Computed values

| Compound | Symmetry | Functional | Remark | E$_{mix}$ (ref. HfAgGe$_2$ and NbAgGe$_2$, both P4/nmm) [meV/atom] |
|---|---|---|---|---|
| hafnium niobium silver germanide HfNb$_3$Ag$_4$Ge$_8$ | I4mm | HSE06 | doubtful: it includes the strain energy of another functional's geometry | 0.490 |